{"formula": "monoclinic Ge1 S1 Se5 Sn2", "sg": "No. 8", "xc": "PET-OMat-S+D3(BJ) (machine-learned potential)", "lowest optical-branch frequency at the BZ center (negative for an imaginary mode) [1/cm]": 52.11}
{"formula": "rhombohedral Bi1 Sb1", "sg": "No. 160", "case": "(11-20)-oriented surface, 11.2 Å thick layer", "xc": "revPBE", "remark": "doubtful: it includes the strain energy of another functional's geometry", "surface formation energy [J m⁻²]": 0.30}
{"formula": "orthorhombic Hf1 N1 Ti1", "sg": "No. 65", "case": "neutral point defect Ti_Hf, 24 atoms/cell", "xc": "optB88-vdW", "DOS within ~0.4 eV of EF [states/eV per atom]": 0.516}
{"formula": "B1 CdO", "case": "(001)-oriented surface, 14.1 Å thick layer", "xc": "r2SCAN+D3(BJ)", "E_vac − E_CBM [eV]": 4.82}
{"formula": "rhombohedral Bi2 Sn1 Zn1", "sg": "No. 160", "xc": "PBEsol", "calculated energy gap [eV]": 0.00}
{"formula": "tetragonal Be1 O2 Zn1", "sg": "No. 122", "case": "(110)-oriented surface, 4.6 Å thick layer", "xc": "PBE", "E_vac − E_CBM [eV]": 3.54}
{"formula": "In2GaAsSb2", "sg": "Imm2", "case": "(010) surface, 19.9 Å film", "xc": "r2SCAN", "mean NN distance [Å]": 2.629, "film thickness (nucleus to nucleus) [Å]": 18.13, "shortest nearest-neighbor distance [Å]": 2.563}
{"formula": "Ba2PtAuAs2", "sg": "P-6m2", "case": "neutral Au-on-Pt antisite, 24-atom cell", "xc": "PBEsol", "mean radial shift ⟨Δr⟩ of the defect's first neighbours (negative if inward) [Å]": 0.081, "max. displacement of host atoms [Å]": 0.081}
{"formula": "AuCuAl4", "sg": "I422", "xc": "EAM (force field)", "lowest optical-branch frequency at the BZ center (negative for an imaginary mode) [1/cm]": 14.46}
{"formula": "MgCd3", "case": "(0001) film, about 10 Å thick, with Na for the outermost Mg", "xc": "PBE", "remark": "doubtful", "DOS within ~0.2 eV of EF [states/eV per atom]": 0.374}
{"formula": "tetragonal O6 Sn1 Sr2 Zr1", "sg": "No. 87", "xc": "PBEsol", "conduction-band effective mass [m₀]": 0.51}
{"formula": "B1 P1 Ta2", "case": "(11-20) slab, film thickness ~8 Å, plane indexed on the ordered lattice, Al replacing the outermost B atoms", "xc": "PBEsol", "DOS within ~0.2 eV of EF [states/eV per atom]": 0.625}
{"formula": "Cu3Ti-type Cu3Sn", "case": "(100)-oriented surface, 8.5 Å thick layer", "xc": "PBEsol", "surface formation energy [J m⁻²]": 1.07}
{"formula": "Ag4CuAl5", "sg": "P-6m2", "xc": "PBE+D3(BJ)", "remark": "doubtful: it includes the strain energy of another functional's geometry", "formation energy per atom [eV atom⁻¹]": -0.05}
{"formula": "rhombohedral B1 In1 P2", "sg": "No. 160", "xc": "vdW-DF-cx", "volume per atom [Å³/atom]": 18.4}
{"formula": "2H-SiC", "case": "(10-10)-oriented surface, 5.3 Å film with H-terminated surfaces", "xc": "PBE", "VBM depth below vacuum [eV]": 5.07}
{"formula": "H5As3O10", "sg": "P-1", "case": "neutral H vacancy (site 1 of 3), 36-atom cell", "xc": "HSE06@PBE", "calculated widest DOS gap near the Fermi level EF [eV]": 3.067, "calculated E_gap (HOMO-LUMO) [eV]": 2.218, "net spin magnetisation per cell [Bohr magnetons]": 1, "largest on-site spin moment [Bohr magnetons]": 0.420}
{"formula": "orthorhombic O2 Zr1", "sg": "No. 29", "case": "(100)-oriented surface, 5.3 Å thick layer", "xc": "PET-OMat-S (machine-learned potential)", "surface formation energy [J m⁻²]": 1.03, "measured": "O2 Zr1 (monoclinic, P21/c): mean surface energy 2.9 J/m² (surface enthalpy, hydrated surface, averaged over facets, calorimetry on nanoparticles)"}
{"formula": "tetragonal Ga1 Na1 Te2", "sg": "No. 122", "xc": "PBEsol", "highest Γ-point phonon frequency of the simulation cell [1/cm]": 217.2}
{"formula": "alpha-quartz BeF2", "case": "(0001)-oriented surface, 10.6 Å thick layer", "xc": "PBE", "E_vac − E_CBM [eV]": 2.81}
{"formula": "zinc-blende AlP", "sg": "F-43m", "xc": "PBEsol", "calculated energy gap [eV]": 1.45, "measured": "band gap 2.52 eV (zincblende, 300 K, indirect)"}
{"formula": "TiSnS2Te2", "sg": "P3m1", "xc": "optB88-vdW", "remark": "doubtful", "DOS within ~0.4 eV of EF [states/eV per atom]": 0.392}
{"formula": "monoclinic K4 S1 Se5", "sg": "No. 8", "xc": "PBE+D4", "remark": "doubtful: it includes the strain energy of another functional's geometry", "formation energy per atom [eV atom⁻¹]": -0.75}
{"formula": "CdI2-type HfTe2", "case": "point defect Lu_Hf, 25% Lu substitution", "xc": "PBE+D3(BJ)", "DOS within ~0.4 eV of EF [states/eV per atom]": 0.261}